First-principles data

compound, symmetry, case, theory, result
orthorhombic CsAuTe, Pmma, "under biaxial strain of -3.6% in the (001) plane, other dimensions fixed", PET-OMat-S+D3(BJ) (machine-learned potential), E_strain 10.30 meV per atom; average in-plane stress (tensile positive) -1.303 GPa
orthorhombic Ba2SnTiO6, Pmm2, -, GW (G₀W₀@PBE), computed smallest direct gap 3.642 eV